{"compound": "tetragonal Li5LaF8", "space_group": "I-4m2", "method": "HSE06 hybrid DFT", "computed bandgap [eV]": 9.56}
{"compound": "tetragonal RuW2Ta2", "space_group": "I4/mmm", "method": "vdW-DF2", "lowest optical phonon frequency at Γ (imaginary shown as negative) [cm^-1]": 94.54}